DFT results

r2SCAN meta-GGA run on Zn8Ni4Hf (space group I4/mmm, #139) finished: bare conduction-electron plasma energy Ep = 4.35 eV, smallest principal value of unscreened ħω_p = 3.73 eV, first (lowest) plasmon energy = 13.81 eV, negative of the ratio of the real to the imaginary part of the permittivity at 633 nm = 0.12, total solar absorptance of an opaque surface = 35 %, light transmittance τv of a 10 nm layer = 26 %
r2SCAN meta-GGA run on V2KRbCs2O7 (space group C2/m, #12) finished: electron effective mass for density of states calculations = 3.6 mₑ, effective density of states in the conduction band at 300 K = 1.7e+20 cm⁻³, CB1–CB2 separation = 0.10 eV, mh = 12 mₑ, DOS effective mass m*_DOS (holes) = 14 mₑ, Nv at 300 K = 1.3e+21 cm⁻³
r2SCAN meta-GGA run on In2AuYb (space group Cmcm, #63) finished: elastic constant C11 = 118 GPa, elastic constant C12 = 43.8 GPa, elastic constant C13 = 65.4 GPa, elastic constant C22 = 127 GPa, elastic constant C23 = 42.1 GPa, elastic constant C33 = 94.1 GPa
r2SCAN meta-GGA run on AgPdBrF2 (space group Cmcm) finished: NN Pd–F separation = 2.00 angstrom, NN Ag–F separation = 2.46 angstrom, NN Pd–Br separation = 2.66 angstrom